Calculated properties

crystal  space group  case  method  volume [Å³/atom]
tetragonal Y2PdAg  #123  -  rev-vdW-DF2  22
rhombohedral Si2GeSn  #160  (0001) biaxial strain, ε = +1.6%  DFT-r2SCAN  25